elementary step HCHO* → CH2* + O* on CH2CHCH2-covered Rh(111) with 3.0 preadsorbed CH2CHCH2 per nm², periodic surface cell of 1.01 square nanometres
functional: optB88-vdW//rev-vdW-DF2
remark: the same calculation in rev-vdW-DF2 missed its lab check on clean surfaces' barriers
activation energy from the adsorbed reactant: 1.09 eV
reverse barrier referenced to the products adsorbed separately: 1.18 eV
transition-state destabilization relative to the clean surface, both energies referenced to the gas (positive = less stable): 0.02 eV

CH3CH2OH* dissociation to CH3CH2O* + H* on O/Ru(0001) with 9.8 O atoms/nm², periodic surface cell of 1.02 square nanometres
functional: optB88-vdW//rev-vdW-DF2
remark: the same calculation in rev-vdW-DF2 missed its lab check on clean surfaces' barriers
activation energy from the adsorbed reactant: 1.28 eV
reverse barrier referenced to the products adsorbed separately: 0.83 eV
transition-state destabilization relative to the clean surface, both energies referenced to the gas (positive = less stable): 0.14 eV